DFT results

r2SCAN+rVV10 run on initially bare amorphous HfO2, after adsorbing 5.0 HF per nm², removal of one surface atom as HfF4(g), 1.20 nm² cell (remark: not checked against measurements; a rebuilt layer, which a real surface needn't reach; an upper bound; one patch of a glass that a learned potential made) finished: removal energy (at the easiest site found, with any ligands taken from the surface) = 5.73 eV
HSE06 ΔSCF on r2SCAN+rVV10 geometries run on OH-terminated anatase TiO2(001) (4.7 terminal OH nm⁻²), C atom (in C6H19N2Si, which has no bond to the surface; bonded to 3 H and Si; C-Si 1.85 Å) of reacted SiMe2(NMe2)2 (turned into C6H19N2Si (with H from the slab, with no bond to the surface)), adsorption density 0.78 nm⁻² (remark: its lab check passed, but had no case like this; the real surface's full reconstruction is left out; other products may be lower) finished: core-level C 1s binding energy (from the vacuum level of the adsorbate-free surface, calibrated to one measured line) = 290.52 eV